Calculated properties

[PBEsol] SnGeSi2O8 (space group No. 71), +3% shear strain between [001] and [100]: mean distance to the nearest neighbour = 1.819 Å, shortest distance from Si to its first shell of neighbours = 1.785 Å, longest distance from Si to its first shell of neighbours = 1.893 Å
[PBE] CoGe (cobalt monogermanide) (space group No. 198), on the lattice of CoSi: mean distance to the nearest neighbour = 2.325 Å, mean distance from the Ge site to its 13 nearest neighbours = 2.551 Å
[PBE] YLiOSe (space group No. 156), on the lattice of YLiOTe: mean distance to the nearest neighbour = 2.276 Å, mean distance from the Se site to its 3 nearest neighbours = 2.432 Å
[PBEsol] In2Sb2PAs3 (space group No. 25), +1.12% shear strain between [010] and [001]: mean distance to the nearest neighbour = 2.718 Å, shortest distance from Sb to its first shell of neighbours = 2.692 Å, longest distance from Sb to its first shell of neighbours = 3.100 Å
[PBEsol] Hf2ZrSnS8, sheet: mean distance to the nearest neighbour = 2.528 Å, height between the outermost atoms = 3.152 Å, lattice constant a = 3.613 Å, lattice constant b = 12.59 Å, mean distance from the Zr site to its 6 nearest neighbours = 2.547 Å
[PBEsol] PtPdSi (space group No. 216), on the lattice of PtCoSi: mean distance to the nearest neighbour = 2.360 Å, mean distance from the Pd site to its 4 nearest neighbours = 2.360 Å
[PBE] ScGa3B4O12 (space group No. 155), on the lattice of YGa3B4O12: mean distance to the nearest neighbour = 1.524 Å, mean distance from the Sc site to its 6 nearest neighbours = 2.293 Å
[PBEsol] orthorhombic BaCl2 (space group Pnma), +1.5% biaxial strain in the (100) plane, other dimensions held: mean distance to the nearest neighbour = 3.117 Å, shortest distance from Ba to its first shell of neighbours = 3.086 Å, longest distance from Ba to its first shell of neighbours = 3.628 Å
[PBEsol] Pd7Se2 (space group P21/c), -3.6% biaxial strain in the (010) plane, other dimensions held: mean distance to the nearest neighbour = 2.419 Å, shortest distance from Se to its first shell of neighbours = 2.390 Å, longest distance from Se to its first shell of neighbours = 2.697 Å
[PBE] A15 trivanadium silicide (space group No. 223), -3% biaxial strain in the (111) plane, other dimensions held: mean distance to the nearest neighbour = 2.377 Å, shortest distance from V to its first shell of neighbours = 2.310 Å, longest distance from V to its first shell of neighbours = 2.892 Å
[PBE] Al2AsSb (space group No. 160), +1.6% biaxial strain in the (0001) plane, other dimensions held: mean distance to the nearest neighbour = 2.564 Å, shortest distance from Al to its first shell of neighbours = 2.501 Å, longest distance from Al to its first shell of neighbours = 2.705 Å
[PBE] Bi2Sb4Se6Te3, sheet, -1.2% biaxial strain in its plane: mean distance to the nearest neighbour = 2.882 Å, height between the outermost atoms = 7.361 Å, shortest distance from Te to its first shell of neighbours = 3.175 Å, longest distance from Te to its first shell of neighbours = 3.237 Å